Mg3Ir (space group P63/mmc) by r2SCAN → shear modulus 32 GPa, Young's modulus 86 GPa
TaMnSi (space group P-62m) by PBE → shear modulus 114 GPa, Young's modulus 287 GPa